First-principles data

crystal	system	method	remark	result
the aqueous cleavage of the Si-N bond of Si(OPO(OH)2)(OH)2-NHSiH3 (a cluster model of nitride in phosphoric acid) by HF with H3O⁺	3 further explicit waters, etchant at 1 mol/L, its parts already together, associative path	ωB97M-V/C-PCM//B3LYP-D4	this method missed its lab check; the change with temperature is unreliable; ωB97M-V's Si-N barriers are far below those from measured etch rates	log10 of the Eyring rate per bond in s⁻¹ (80 °C, 1 mol/L of preassociated etchant) 10.3
the aqueous oxidation of the Si-Si bond of SiH(SiH3)(OH)-SiH3 (a cluster model of silicon) by peracetic acid	3 further explicit waters, etchant at 1 mol/L, multistep oxidation	LC-ωPBE-D3(BJ)/SMD//B3LYP-D4	this method missed its lab check; the change with temperature is unreliable	log10 of the Eyring rate per bond in s⁻¹ (80 °C, 1 mol/L of etchant) -3.9
aqueous cleavage of the Si-O bond of Si(OH)-O at a corner of the prism Si6O9, on the edge between its two triangles, whose other corners bear H (a cluster model of SiO2) by HF with H3O⁺	associative mechanism, 3 additional explicit waters, preformed etchant complex at 1 mol/L	PBE0-D3(BJ)/SMD//B3LYP-D4	this method missed its lab check; the change with temperature is unreliable	log10 of the Eyring rate per bond in s⁻¹ (80 °C, 1 mol/L of preassociated etchant) 0.7
HF-mediated Si–O bond hydrolysis in SiF<sub>3</sub>–OSiH<sub>3</sub> (SiO<sub>2</sub> cluster model) in water	3 additional explicit water molecules, 1 M etchant, associative mechanism	DLPNO-CCSD(T)/CBS//B3LYP-D4 plus ωB97M-V/SMD solvation	this method missed its lab check; the change with temperature is unreliable	log10 of the Eyring rate per bond in s⁻¹ (80 °C, 1 mol/L of etchant) 2.9